Relaxed structures from a DFT study of these cases:
- interstitial Ar in TiSi2 (Cmcm)
- a neutral Si vacancy in TiSi2 (Cmcm); the lowest of the inequivalent Si sites
- Ar trapped at a vacancy of Si in TiSi2 (Cmcm); the lowest of the inequivalent Si sites
- a neutral Ti vacancy in TiSi2 (Cmcm)
- Ar trapped at a vacancy of Ti in TiSi2 (Cmcm)
- Ar migration by the interstitial mechanism in TiSi2 (Cmcm); on the way Ar takes a site of Si and pushes that atom out

They can include metastable forms, forms that only their symmetry keeps from distorting, and reference structures, such as a clean host or a free molecule. Many lattices were held, and may come from another functional. Learned potentials proposed many of the starting structures, and made any amorphous part.

A supercell (1 Ar, 80 Si and 40 Ti atoms), relaxed in r2SCAN:
121
Lattice="-8.8213 6.7651 -7.1319 -8.8213 6.7651 7.1319 8.8213 6.7651 -7.1319" pbc="T T T"
Si -1.75 12.744 -11.586
Si -5.295 10.177 -9.824
Si -1.796 10.163 -9.767
Si 1.763 10.168 -9.832
Ti -3.53 12.146 -9.814
Ti -0.006 12.172 -9.769
Si -5.274 14.303 -9.83
Si -1.774 14.32 -9.803
Ti -7.057 14.921 -8.155
Si -5.292 12.689 -8.057
Si -5.012 16.891 -8.083
Ti -5.274 8.24 -8.033
Ti -1.789 8.176 -8.005
Ti 1.764 8.172 -8.034
Ti 5.317 8.175 -8.004
Si -7.058 10.202 -8.034
Si -3.55 10.175 -8.015
Si -0.003 10.16 -8.019
Si 3.531 10.159 -8.019
Si -1.77 12.743 -8.018
Ti -3.525 14.898 -8.014
Si -7.058 17.803 -8.003
Si -0.013 7.555 -6.254
Si 3.54 7.555 -6.255
Si -1.784 10.155 -6.262
Si 1.764 10.161 -6.266
Ti -8.831 18.942 -6.305
Si -3.548 7.548 -6.241
Si 7.077 7.547 -6.241
Si -8.809 10.158 -6.23
Si -5.305 10.158 -6.23
Ti -7.057 12.131 -6.229
Ti -3.525 12.125 -6.234
Ti -0.006 12.147 -6.238
Si -8.878 14.129 -6.219
Si -5.235 14.124 -6.219
Si -1.774 14.318 -6.237
Si -7.057 7.705 -6.15
Ar -7.046 16.157 -6.066
Si -7.057 5.931 -4.485
Si -3.544 5.98 -4.454
Si -0.016 5.972 -4.479
Si 3.544 5.971 -4.479
Ti 1.764 8.135 -4.501
Ti -1.776 8.164 -4.475
Ti 5.304 8.164 -4.476
Si -10.56 10.15 -4.474
Si -3.554 10.15 -4.473
Si -0.046 10.155 -4.516
Si 3.574 10.155 -4.516
Si -1.763 12.751 -4.451
Ti -8.833 8.175 -4.433
Ti -5.282 8.175 -4.433
Si -7.057 10.155 -4.427
Si -8.832 12.67 -4.4
Si -5.282 12.668 -4.399
Ti -10.582 14.933 -4.442
Ti -3.533 14.933 -4.442
Si -8.947 16.992 -4.316
Si -5.164 16.993 -4.309
Ti -7.057 14.782 -4.217
Si 1.764 10.092 -2.962
Si 0.001 3.412 -2.692
Ti -1.763 5.381 -2.681
Ti 1.764 5.382 -2.703
Si -7.058 7.537 -2.675
Si -0.019 7.539 -2.697
Si -3.52 7.555 -2.67
Si -12.306 10.144 -2.745
Si -8.828 10.134 -2.655
Si -5.287 10.134 -2.655
Si -1.808 10.144 -2.743
Ti -14.134 12.145 -2.687
Ti -10.598 12.116 -2.665
Ti -3.517 12.116 -2.664
Ti 0.02 12.145 -2.686
Si -12.347 14.336 -2.684
Si -1.768 14.336 -2.683
Si -3.494 3.398 -2.631
Ti -5.287 5.407 -2.636
Ti -7.058 12.101 -2.635
Si -8.866 14.285 -2.626
Si -5.248 14.284 -2.626
Ti -0.02 1.475 -0.901
Si -1.742 3.41 -0.882
Si -0.001 5.927 -0.923
Si -7.058 5.984 -0.875
Si -3.524 5.978 -0.886
Ti -1.769 8.133 -0.881
Ti -8.83 8.161 -0.887
Ti -5.285 8.161 -0.887
Si -10.588 10.148 -0.882
Si -7.058 10.143 -0.885
Si -3.528 10.148 -0.883
Si -0.281 10.125 -0.946
Si -8.839 12.711 -0.872
Si -5.276 12.71 -0.872
Si -12.348 12.773 -0.905
Si -1.766 12.772 -0.905
Si -15.879 13.221 -0.917
Ti -14.105 12.178 0.826
Si -3.509 3.39 0.87
Ti -5.288 5.382 0.894
Ti -1.768 5.361 0.897
Si -7.058 7.583 0.879
Si -3.52 7.554 0.895
Si -12.368 10.142 0.939
Si -1.753 10.143 0.939
Si -8.83 10.153 0.885
Si -5.286 10.153 0.885
Ti -10.602 12.132 0.892
Ti -7.058 12.141 0.883
Ti -3.514 12.132 0.892
Si -7.058 10.174 2.649
Si -7.058 6.042 2.676
Si -3.53 5.986 2.68
Ti -8.842 8.19 2.651
Ti -5.274 8.19 2.651
Si -10.578 10.169 2.682
Si -3.538 10.169 2.683
Si -7.058 7.77 4.365

A supercell (1 Ar, 80 Si and 40 Ti atoms), relaxed in r2SCAN:
121
Lattice="-8.8213 6.7651 -7.1319 -8.8213 6.7651 7.1319 8.8213 6.7651 -7.1319" pbc="T T T"
Si -1.765 11.029 -11.59
Si -1.765 13.213 -11.589
Si -5.353 10.141 -9.755
Ti -3.533 12.146 -9.828
Ti -0.063 12.19 -9.787
Si -5.291 14.332 -9.791
Si -1.762 14.507 -9.726
Si 1.924 10.204 -9.649
Si -1.823 10.124 -9.53
Si -5.242 16.936 -8.062
Ti -1.755 8.134 -8.008
Ti -5.311 8.162 -8.014
Ti 1.784 8.156 -8.03
Ti 5.294 8.18 -8.03
Si -3.594 10.148 -7.977
Si 0.043 10.144 -8.027
Si -7.075 10.152 -8.003
Si 3.582 10.171 -7.982
Si -5.278 12.718 -8.037
Si -1.774 12.791 -8.03
Ti -7.037 14.921 -8.017
Ti -3.528 14.946 -8.016
Si -6.902 16.968 -6.393
Si 3.531 7.566 -6.255
Si 7.06 7.742 -6.32
Si -8.806 14.177 -6.279
Si -5.237 14.258 -6.251
Ti -8.883 18.954 -6.259
Si -7.065 7.526 -6.228
Si 0.016 7.545 -6.246
Si -3.528 7.559 -6.242
Si -5.308 10.13 -6.212
Si -1.751 10.136 -6.232
Si 1.779 10.149 -6.224
Si -8.822 10.161 -6.249
Ti -7.036 12.113 -6.246
Ti -3.513 12.113 -6.241
Ti -0.002 12.125 -6.246
Si -1.764 14.327 -6.226
Si -7.098 5.903 -4.457
Si -3.52 5.988 -4.457
Si 0.002 5.98 -4.457
Si 3.512 6.015 -4.457
Ti -8.805 8.224 -4.457
Ti -5.295 8.161 -4.457
Ti -1.75 8.151 -4.457
Ti 1.773 8.162 -4.457
Ti 5.267 8.228 -4.457
Si -3.513 10.126 -4.457
Si 0.008 10.144 -4.457
Si -10.577 10.196 -4.457
Si -7.059 10.156 -4.457
Si 3.527 10.168 -4.457
Si -8.81 12.722 -4.457
Si -5.235 12.659 -4.457
Si -1.756 12.736 -4.457
Ti -6.842 14.777 -4.458
Ti -3.528 14.931 -4.457
Ti -10.73 14.981 -4.457
Si -5.324 16.926 -4.457
Ar -8.601 16.257 -4.448
Si -3.523 3.39 -2.682
Si -0.007 3.382 -2.68
Ti -5.265 5.396 -2.672
Ti -1.764 5.375 -2.681
Ti 1.763 5.368 -2.678
Si -7.065 7.526 -2.687
Si 0.016 7.545 -2.669
Si -3.528 7.559 -2.672
Si -5.308 10.13 -2.702
Si -1.751 10.136 -2.683
Si 1.779 10.149 -2.691
Si -12.33 10.174 -2.687
Si -8.822 10.161 -2.665
Ti -14.11 12.141 -2.683
Ti -10.587 12.128 -2.665
Ti -7.036 12.112 -2.668
Ti -3.513 12.113 -2.673
Ti -0.002 12.125 -2.668
Si -12.38 14.317 -2.664
Si -5.237 14.258 -2.664
Si -1.764 14.327 -2.688
Si -8.806 14.173 -2.634
Ti 0.008 1.413 -0.908
Si -1.766 3.406 -0.905
Si 0.009 5.911 -0.922
Si -7.06 5.974 -0.892
Si -3.53 5.977 -0.894
Ti -1.755 8.133 -0.907
Ti -8.813 8.178 -0.874
Ti -5.31 8.162 -0.9
Si -3.592 10.147 -0.936
Si 0.042 10.144 -0.89
Si -10.588 10.17 -0.877
Si -7.075 10.152 -0.911
Si -15.881 12.738 -0.891
Si -12.351 12.741 -0.889
Si -8.812 12.674 -0.859
Si -5.277 12.718 -0.877
Si -1.773 12.791 -0.884
Si -1.82 10.122 0.616
Si -5.352 10.141 0.841
Si -3.508 3.409 0.906
Ti -5.289 5.376 0.902
Ti -1.766 5.364 0.883
Si -7.07 7.546 0.891
Si -3.558 7.552 0.882
Si -8.828 10.147 0.898
Si -12.345 10.155 0.9
Ti -10.586 12.14 0.899
Ti -7.058 12.132 0.896
Ti -3.532 12.145 0.914
Ti -14.087 12.161 0.89
Si -7.072 5.972 2.675
Si -3.532 5.996 2.675
Ti -5.345 8.136 2.675
Ti -8.827 8.165 2.675
Si -3.84 10.096 2.675
Si -10.591 10.161 2.675
Si -7.086 10.159 2.675
Si -7.071 7.546 4.459

A supercell (1 Ar, 80 Si and 40 Ti atoms), relaxed in r2SCAN:
121
Lattice="-8.8213 6.7651 -7.1319 -8.8213 6.7651 7.1319 8.8213 6.7651 -7.1319" pbc="T T T"
Si -1.776 12.737 -11.573
Si -5.308 10.131 -9.793
Si -1.828 10.153 -9.754
Ti -3.543 12.128 -9.8
Ti -0.004 12.178 -9.765
Si -5.312 14.317 -9.812
Si -1.759 14.319 -9.805
Si 1.783 10.134 -9.712
Ti -7.109 14.892 -8.056
Ti -3.524 14.882 -8.063
Si -5.309 16.926 -8.116
Ti 1.742 8.148 -7.982
Ti 5.289 8.11 -7.973
Ti -5.296 8.152 -8.036
Ti -1.754 8.184 -8.025
Si -7.052 10.124 -8.016
Si 3.493 10.138 -7.957
Si -3.549 10.161 -8.005
Si 0.01 10.157 -8.016
Si -5.313 12.722 -8.041
Si -1.769 12.741 -8.022
Si -7.055 7.55 -6.257
Si -3.511 7.703 -6.297
Si -5.311 14.251 -6.252
Si -1.753 14.323 -6.255
Si -8.582 16.174 -6.259
Si -0.011 7.549 -6.237
Si 7.076 7.52 -6.226
Si 3.507 7.552 -6.218
Si -8.813 10.096 -6.225
Si -5.298 10.148 -6.243
Si -1.765 10.178 -6.246
Si 1.745 10.15 -6.212
Ti -7.057 12.077 -6.248
Ti -3.542 12.137 -6.249
Ti 0 12.147 -6.24
Si -8.841 13.934 -6.25
Ti -8.885 18.874 -6.225
Ar -6.177 16.917 -5.35
Si -0.002 5.969 -4.464
Si 3.515 5.969 -4.451
Ti 5.293 8.149 -4.455
Ti -1.746 8.217 -4.45
Ti 1.747 8.163 -4.452
Si -7.051 10.148 -4.453
Si 3.548 10.145 -4.483
Si -3.536 10.2 -4.471
Si -0.008 10.173 -4.47
Si -1.783 12.776 -4.469
Ti -10.576 14.942 -4.474
Ti -3.466 14.953 -4.471
Si -7.039 6.047 -4.443
Si -3.509 6.361 -4.445
Ti -8.808 8.158 -4.446
Ti -5.292 8.218 -4.448
Si -10.584 10.117 -4.449
Si -8.838 12.593 -4.398
Si -5.295 12.745 -4.439
Ti -7.196 14.817 -4.433
Si -8.874 16.989 -4.186
Si 0.022 3.347 -2.657
Ti -1.812 5.321 -2.713
Ti 1.762 5.342 -2.687
Si -0.014 7.508 -2.665
Si -7.036 7.575 -2.654
Si -12.359 10.139 -2.68
Si -8.8 10.134 -2.691
Si -5.297 10.172 -2.679
Si -1.802 10.187 -2.695
Si 1.8 10.158 -2.738
Ti -14.092 12.147 -2.713
Ti -10.596 12.111 -2.67
Ti -7.054 12.143 -2.658
Ti -3.539 12.151 -2.667
Ti 0.004 12.186 -2.722
Si -12.335 14.343 -2.694
Si -8.85 14.263 -2.659
Si -1.766 14.322 -2.671
Si -5.312 14.398 -2.695
Ti -5.24 5.404 -2.638
Si -3.509 7.711 -2.598
Si -3.558 3.259 -2.407
Si 0.03 10.272 -1.155
Si -0.019 5.819 -0.966
Ti 0.01 1.379 -0.897
Si -1.726 3.343 -0.868
Si -7.037 5.979 -0.883
Si -3.514 6.022 -0.898
Ti -8.807 8.168 -0.896
Ti -5.29 8.189 -0.876
Ti -1.717 8.21 -0.85
Si -10.521 10.143 -0.941
Si -7.041 10.164 -0.902
Si -3.55 10.183 -0.906
Si -15.859 12.662 -0.868
Si -8.836 12.718 -0.869
Si -1.764 12.739 -0.892
Si -12.32 12.797 -0.905
Si -5.309 12.782 -0.9
Si -12.296 10.071 0.623
Si -3.52 3.358 0.907
Ti -1.782 5.313 0.888
Ti -5.276 5.368 0.889
Si -7.044 7.562 0.888
Si -3.526 7.561 0.901
Si -8.782 10.137 0.857
Si -5.304 10.151 0.897
Si -1.966 10.223 0.917
Ti -10.595 12.119 0.911
Ti -7.057 12.131 0.893
Ti -13.974 12.242 0.87
Ti -3.566 12.164 0.895
Si -7.036 5.979 2.655
Si -3.517 5.981 2.674
Ti -8.784 8.132 2.673
Ti -5.293 8.165 2.676
Si -10.385 10.073 2.651
Si -7.046 10.145 2.672
Si -3.568 10.159 2.712
Si -12.591 10.885 2.696
Si -7.04 7.513 4.469

A supercell (1 Ar, 80 Si and 40 Ti atoms), relaxed in r2SCAN:
121
Lattice="-8.8213 6.7651 -7.1319 -8.8213 6.7651 7.1319 8.8213 6.7651 -7.1319" pbc="T T T"
Si -1.789 12.772 -11.577
Si -5.304 10.132 -9.793
Ti -3.543 12.131 -9.796
Ti -0.031 12.201 -9.774
Si -5.293 14.333 -9.809
Si -1.792 14.346 -9.793
Si -1.842 10.147 -9.745
Si 1.564 10.258 -9.69
Ti 5.271 8.181 -8.067
Si -5.238 16.949 -8.129
Ti -5.294 8.153 -8.042
Ti -1.763 8.176 -8.007
Ti 1.77 8.175 -8.036
Si -7.059 10.125 -8.032
Si -3.556 10.15 -7.994
Si -5.304 12.752 -8.027
Si -1.786 12.764 -8.013
Ti -7.083 14.911 -8.05
Ti -3.536 14.922 -8.021
Si -0.059 10.155 -7.947
Si 3.531 10.188 -7.913
Si 3.526 7.537 -6.263
Si 7.045 7.542 -6.255
Si -7.071 7.57 -6.268
Ti -7.061 12.063 -6.251
Si -8.479 16.175 -6.264
Si -3.499 7.559 -6.219
Si 0.015 7.563 -6.247
Si -8.807 10.095 -6.225
Si -5.305 10.112 -6.243
Si -1.789 10.154 -6.212
Si 1.756 10.157 -6.226
Ti -3.538 12.121 -6.247
Ti -0.006 12.143 -6.235
Si -8.823 13.946 -6.231
Si -5.329 14.275 -6.208
Si -1.771 14.341 -6.241
Ti -8.906 18.906 -6.242
Ar -6.158 17.158 -5.496
Si -3.549 5.923 -4.461
Si 0.019 5.99 -4.468
Si 3.528 5.989 -4.453
Ti -5.285 8.17 -4.451
Ti -1.752 8.167 -4.452
Ti 1.777 8.171 -4.468
Ti 5.289 8.159 -4.472
Si -10.578 10.123 -4.451
Si -3.547 10.132 -4.466
Si -0.001 10.15 -4.466
Si 3.554 10.156 -4.488
Si -5.304 12.598 -4.497
Si -1.786 12.753 -4.471
Ti -10.571 14.944 -4.471
Si -7.052 6.097 -4.439
Ti -8.833 8.156 -4.447
Si -7.061 10.11 -4.444
Si -8.817 12.6 -4.38
Ti -7.147 14.759 -4.358
Ti -3.516 14.906 -4.44
Si -8.948 17.029 -4.254
Si -5.277 16.232 -3.198
Si 0.019 3.366 -2.688
Si -3.277 3.49 -2.66
Ti -1.73 5.402 -2.691
Ti 1.778 5.355 -2.688
Si -3.506 7.541 -2.682
Si 0.02 7.537 -2.671
Si -12.342 10.142 -2.686
Si -8.823 10.114 -2.662
Si -5.295 10.105 -2.675
Si -1.797 10.14 -2.706
Si 1.816 10.162 -2.722
Ti -10.584 12.107 -2.673
Ti -3.525 12.094 -2.675
Ti -14.088 12.159 -2.719
Ti -0.005 12.178 -2.733
Si -5.308 13.992 -2.66
Si -1.763 14.314 -2.687
Si -12.33 14.354 -2.693
Ti -5.28 5.389 -2.606
Si -7.048 7.607 -2.649
Ti -7.067 12.065 -2.641
Si -8.859 14.267 -2.649
Si 0.024 10.277 -1.144
Si 0.02 5.85 -0.954
Ti -0.001 1.392 -0.909
Si -1.717 3.368 -0.857
Si -7.056 6.005 -0.879
Si -3.497 5.997 -0.889
Ti -8.823 8.155 -0.883
Ti -5.277 8.156 -0.877
Ti -1.712 8.187 -0.864
Si -10.582 10.148 -0.885
Si -7.053 10.126 -0.884
Si -3.539 10.137 -0.912
Si -15.886 12.7 -0.898
Si -8.819 12.723 -0.87
Si -1.777 12.748 -0.903
Si -12.298 12.793 -0.928
Si -5.297 12.611 -0.833
Ti -14.005 12.316 0.778
Si -3.507 3.369 0.893
Ti -1.768 5.322 0.896
Ti -5.271 5.393 0.892
Si -7.054 7.578 0.897
Si -3.512 7.561 0.895
Si -8.793 10.137 0.878
Si -5.297 10.131 0.9
Si -12.268 10.171 0.862
Si -1.932 10.202 0.899
Ti -7.057 12.119 0.904
Ti -3.547 12.144 0.902
Ti -10.55 12.152 0.886
Si -10.551 10.161 2.629
Si -7.046 5.985 2.654
Si -3.507 5.987 2.675
Ti -8.814 8.164 2.67
Ti -5.289 8.161 2.676
Si -7.05 10.145 2.673
Si -3.561 10.158 2.703
Si -7.053 7.541 4.453

A supercell (1 Ar, 80 Si and 40 Ti atoms), relaxed in r2SCAN:
121
Lattice="-8.8213 6.7651 -7.1319 -8.8213 6.7651 7.1319 8.8213 6.7651 -7.1319" pbc="T T T"
Si -1.677 12.731 -11.579
Si -1.758 10.11 -9.791
Si 1.765 10.129 -9.812
Si -5.283 10.156 -9.809
Ti -3.499 12.123 -9.813
Si -5.271 14.319 -9.821
Si -1.755 14.286 -9.789
Ti -0.068 12.074 -9.668
Si -7.056 10.189 -8.053
Ti -7.057 14.865 -8.065
Si -5.276 16.856 -8.054
Ti -1.774 8.145 -8.004
Ti 1.765 8.139 -8.006
Ti 5.304 8.145 -8.004
Ti -5.282 8.188 -8.042
Si 0.005 10.11 -8
Si 3.525 10.11 -8
Si -3.51 10.151 -8.035
Si -5.269 12.745 -8.043
Si -1.768 12.719 -7.99
Ti -3.512 14.896 -8.034
Ti -8.938 18.771 -6.375
Si -7.057 8.03 -6.302
Si -8.857 10.191 -6.281
Si -5.256 10.191 -6.28
Ti -7.057 12.197 -6.295
Si -8.833 14.329 -6.255
Si -5.28 14.329 -6.255
Si -7.056 16.753 -6.337
Si -3.562 7.545 -6.221
Si 7.092 7.545 -6.221
Si -0.016 7.553 -6.222
Si 3.546 7.553 -6.222
Si -1.75 10.133 -6.243
Si 1.765 10.124 -6.218
Ti -3.516 12.147 -6.238
Ti -0.007 12.115 -6.206
Si -1.742 14.315 -6.241
Ar -7.054 5.631 -4.951
Si -7.057 10.327 -4.68
Ti 1.765 8.149 -4.455
Ti -1.792 8.159 -4.453
Ti 5.322 8.159 -4.453
Si -10.616 10.172 -4.499
Si -3.497 10.173 -4.499
Si -8.823 12.756 -4.462
Si -5.29 12.756 -4.462
Ti -10.589 14.897 -4.455
Ti -7.057 14.887 -4.454
Ti -3.523 14.897 -4.455
Si -8.843 16.853 -4.454
Si -5.269 16.852 -4.454
Si -3.615 5.966 -4.447
Si -0.028 5.969 -4.449
Si 3.558 5.969 -4.449
Ti -8.799 8.294 -4.393
Ti -5.314 8.295 -4.393
Si -0.002 10.137 -4.443
Si 3.532 10.137 -4.443
Si -1.75 12.743 -4.45
Si -3.533 3.345 -2.659
Si -0.009 3.391 -2.677
Ti -1.792 5.358 -2.681
Ti 1.765 5.379 -2.688
Si -7.057 7.052 -2.745
Si -3.537 7.521 -2.657
Si -0.021 7.554 -2.689
Si -7.056 9.262 -2.651
Si -12.35 10.135 -2.681
Si -1.763 10.135 -2.681
Si 1.765 10.132 -2.671
Si -9.079 10.267 -2.675
Si -5.034 10.267 -2.674
Ti -7.056 12.1 -2.654
Ti -10.612 12.182 -2.675
Ti -3.5 12.182 -2.675
Si -12.355 14.333 -2.682
Si -8.823 14.317 -2.661
Si -5.29 14.317 -2.661
Si -1.758 14.333 -2.682
Ti -14.112 12.124 -2.649
Ti -0.001 12.124 -2.649
Ti -5.224 5.309 -2.537
Ti -0.01 1.422 -0.91
Si -1.781 3.386 -0.903
Si -3.523 5.954 -0.858
Si -0.023 5.98 -0.912
Ti -1.779 8.131 -0.903
Ti -8.779 8.196 -0.907
Ti -5.334 8.196 -0.907
Si -0.016 10.092 -0.921
Si -8.831 12.749 -0.87
Si -5.281 12.749 -0.87
Si -12.329 12.776 -0.909
Si -1.783 12.775 -0.909
Si -7.057 5.861 -0.792
Si -10.615 10.15 -0.846
Si -3.497 10.15 -0.846
Si -15.878 12.843 -0.842
Si -7.056 10.263 -0.62
Ti -13.995 12.006 0.755
Si -3.542 3.368 0.888
Ti -5.285 5.35 0.926
Ti -1.775 5.382 0.894
Si -7.056 7.525 0.911
Si -3.549 7.55 0.891
Si -12.349 10.087 0.889
Si -8.869 10.15 0.942
Si -5.244 10.15 0.942
Si -1.763 10.087 0.889
Ti -10.625 12.121 0.91
Ti -3.488 12.121 0.91
Ti -7.056 12.172 0.939
Si -7.056 5.96 2.7
Si -3.542 5.978 2.682
Ti -8.815 8.159 2.683
Ti -5.297 8.159 2.683
Si -10.609 10.138 2.697
Si -3.504 10.138 2.697
Si -7.056 10.152 2.695
Si -7.056 7.553 4.449

A supercell (1 Ar, 79 Si and 40 Ti atoms), relaxed in r2SCAN:
120
Lattice="-8.8213 6.7651 -7.1319 -8.8213 6.7651 7.1319 8.8213 6.7651 -7.1319" pbc="T T T"
Si -1.763 12.726 -11.581
Si -5.295 10.136 -9.806
Si -1.762 10.136 -9.806
Si 1.803 10.123 -9.806
Ti -3.529 12.126 -9.806
Ti 0.006 12.124 -9.806
Si -5.286 14.312 -9.806
Si -1.771 14.312 -9.806
Ti 1.74 8.137 -8.018
Ti -5.294 8.155 -8.026
Ti -1.763 8.155 -8.026
Si -7.051 10.146 -8.024
Si -3.529 10.15 -8.023
Si -0.006 10.146 -8.024
Si -5.295 12.725 -8.031
Si -1.762 12.725 -8.031
Ti -7.063 14.926 -8.037
Ti -3.529 14.927 -8.02
Si -5.288 16.913 -8.03
Ti 5.293 8.102 -7.935
Si 3.389 10.113 -7.877
Si -3.529 7.582 -6.258
Ti -3.529 12.12 -6.253
Si -5.306 14.301 -6.257
Si -1.751 14.301 -6.257
Si -7.102 16.899 -6.28
Si 3.515 7.536 -6.223
Si 7.071 7.536 -6.223
Si -7.058 7.555 -6.241
Si 0.001 7.555 -6.241
Si -8.777 10.134 -6.201
Si -5.294 10.139 -6.242
Si -1.764 10.139 -6.242
Si 1.72 10.134 -6.201
Ti -7.045 12.128 -6.234
Ti -0.012 12.128 -6.234
Si -8.821 14.32 -6.239
Ti -8.834 18.893 -6.246
Si -5.434 16.878 -4.604
Si -7.073 5.987 -4.462
Si 0.016 5.987 -4.462
Si -3.529 6.051 -4.472
Ti -5.295 8.162 -4.458
Ti -1.762 8.162 -4.458
Ti 5.293 8.162 -4.46
Si -10.591 10.148 -4.451
Si 3.533 10.148 -4.451
Si -3.529 10.154 -4.462
Si -8.82 12.734 -4.462
Ti -10.584 14.92 -4.455
Ti -7.081 14.902 -4.462
Ti -3.529 14.867 -4.546
Si -8.827 16.911 -4.456
Si 3.527 5.96 -4.449
Ti -8.816 8.161 -4.444
Ti 1.759 8.161 -4.444
Si -7.037 10.154 -4.432
Si -0.02 10.154 -4.432
Si -5.284 12.758 -4.448
Si -1.773 12.758 -4.448
Si -0.039 3.358 -2.674
Ar -3.529 3.653 -2.677
Ti -5.38 5.414 -2.674
Ti -1.678 5.414 -2.674
Ti 1.758 5.359 -2.674
Si -7.075 7.573 -2.674
Si -3.529 7.583 -2.674
Si 0.017 7.573 -2.674
Si -5.28 10.145 -2.674
Si -1.777 10.145 -2.674
Si -12.35 10.151 -2.674
Si -8.828 10.155 -2.674
Si 1.771 10.155 -2.674
Ti -14.111 12.138 -2.674
Ti -10.588 12.138 -2.674
Ti -7.054 12.129 -2.674
Ti -3.529 12.121 -2.674
Ti -0.003 12.129 -2.674
Si -12.35 14.317 -2.674
Si -8.826 14.304 -2.674
Si -5.247 14.36 -2.674
Si -1.81 14.36 -2.674
Ti 0.024 1.371 -0.887
Si -7.073 5.987 -0.886
Si 0.016 5.987 -0.886
Si -3.529 6.05 -0.876
Ti -8.816 8.161 -0.905
Ti -5.295 8.162 -0.89
Ti -1.762 8.162 -0.89
Si -10.59 10.148 -0.898
Si -7.037 10.154 -0.916
Si -3.529 10.154 -0.886
Si -0.02 10.154 -0.916
Si -15.88 12.733 -0.886
Si -12.35 12.743 -0.89
Si -8.82 12.734 -0.886
Si -5.284 12.758 -0.9
Si -1.773 12.758 -0.9
Si -1.624 3.347 -0.745
Si -3.529 3.387 0.851
Ti -5.297 5.373 0.9
Ti -1.76 5.373 0.9
Si -7.058 7.555 0.893
Si -3.529 7.582 0.91
Si -8.777 10.134 0.852
Si -5.293 10.139 0.894
Si -1.764 10.139 0.894
Si -12.35 10.152 0.932
Ti -14.118 12.138 0.884
Ti -10.581 12.138 0.883
Ti -7.045 12.128 0.886
Ti -3.528 12.121 0.904
Si -10.444 10.113 2.528
Si -7.059 5.968 2.669
Si -3.529 5.978 2.674
Ti -8.797 8.136 2.67
Ti -5.294 8.155 2.677
Si -7.051 10.146 2.676
Si -3.529 10.15 2.675
Si -7.052 7.539 4.458

A supercell (1 Ar, 79 Si and 40 Ti atoms), relaxed in r2SCAN:
120
Lattice="-8.8213 6.7651 -7.1319 -8.8213 6.7651 7.1319 8.8213 6.7651 -7.1319" pbc="T T T"
Si -1.693 12.75 -11.598
Si -1.776 10.116 -9.791
Si -5.288 10.152 -9.812
Ti -3.504 12.13 -9.815
Si -5.286 14.32 -9.813
Si -1.755 14.32 -9.808
Si 1.765 10.044 -9.745
Ti -0.076 12.048 -9.701
Ti -1.773 8.143 -8.015
Ti 1.765 8.128 -8.001
Ti 5.302 8.143 -8.015
Ti -5.291 8.181 -8.047
Si -0.014 10.117 -8
Si 3.543 10.117 -8
Si -7.057 10.169 -8.035
Si -3.534 10.155 -8.022
Si -5.289 12.742 -8.034
Si -1.79 12.762 -8.006
Ti -7.057 14.918 -8.032
Ti -3.522 14.919 -8.034
Si -5.284 16.906 -8.042
Ti -8.878 18.871 -6.35
Si -7.056 7.627 -6.279
Si -8.816 10.162 -6.25
Si -5.297 10.162 -6.25
Ti 0.002 12.136 -6.267
Ti -7.057 12.159 -6.253
Si -8.826 14.321 -6.25
Si -5.287 14.321 -6.25
Si -7.056 16.897 -6.26
Si -3.538 7.554 -6.249
Si -0.01 7.551 -6.23
Si 3.539 7.551 -6.23
Si 7.067 7.554 -6.249
Si -1.773 10.145 -6.234
Si 1.765 10.146 -6.24
Ti -3.533 12.144 -6.239
Si -1.767 14.326 -6.233
Si -3.6 5.985 -4.466
Si -0.014 5.976 -4.456
Si 3.543 5.976 -4.455
Ti -8.824 8.244 -4.462
Ti -5.289 8.244 -4.462
Ti -1.785 8.168 -4.458
Ti 1.765 8.164 -4.457
Ti 5.314 8.168 -4.458
Si -10.578 10.166 -4.46
Si -7.057 10.206 -4.466
Si -3.535 10.166 -4.46
Si -0.001 10.154 -4.461
Si 3.53 10.154 -4.461
Si -8.819 12.748 -4.459
Si -5.294 12.748 -4.459
Si -1.756 12.737 -4.464
Ti -10.589 14.908 -4.459
Ti -7.057 14.905 -4.461
Ti -3.524 14.908 -4.459
Si -8.852 16.862 -4.459
Si -5.261 16.863 -4.459
Ar -7.058 5.667 -4.245
Si -3.516 3.351 -2.659
Si -0.004 3.386 -2.68
Ti -1.788 5.365 -2.684
Ti 1.765 5.376 -2.684
Si -3.536 7.554 -2.676
Si -0.006 7.555 -2.681
Si -12.344 10.148 -2.684
Si -1.769 10.148 -2.684
Si 1.765 10.147 -2.68
Si -8.821 10.18 -2.673
Si -5.292 10.18 -2.673
Ti -14.119 12.135 -2.673
Ti -10.584 12.148 -2.679
Ti -3.529 12.148 -2.679
Ti 0.005 12.135 -2.673
Ti -7.057 12.159 -2.665
Si -12.351 14.315 -2.683
Si -8.826 14.322 -2.666
Si -5.288 14.322 -2.666
Si -1.762 14.316 -2.683
Ti -5.215 5.284 -2.569
Si -7.056 7.928 -2.611
Si -7.056 6.082 -0.951
Ti -0.001 1.416 -0.915
Si -1.758 3.39 -0.89
Si -3.502 5.996 -0.874
Si -0.003 5.977 -0.902
Ti -8.833 8.19 -0.873
Ti -5.28 8.19 -0.873
Ti -1.77 8.154 -0.902
Si -0.007 10.141 -0.909
Si -10.584 10.162 -0.894
Si -7.057 10.187 -0.879
Si -3.529 10.162 -0.893
Si -12.333 12.74 -0.91
Si -8.826 12.742 -0.883
Si -5.287 12.742 -0.883
Si -1.78 12.74 -0.91
Si -15.878 12.785 -0.876
Ti -14.055 12.106 0.78
Si -3.519 3.38 0.898
Ti -5.294 5.371 0.865
Ti -1.759 5.379 0.892
Si -7.056 7.558 0.902
Si -3.525 7.56 0.899
Si -12.345 10.135 0.877
Si -1.768 10.135 0.877
Si -8.826 10.156 0.898
Si -5.287 10.155 0.898
Ti -10.599 12.132 0.9
Ti -7.056 12.144 0.904
Ti -3.514 12.131 0.899
Si -7.057 5.974 2.663
Si -3.536 5.972 2.668
Ti -8.819 8.161 2.67
Ti -5.294 8.161 2.67
Si -10.59 10.15 2.674
Si -3.523 10.15 2.674
Si -7.057 10.156 2.675
Si -7.057 7.554 4.436
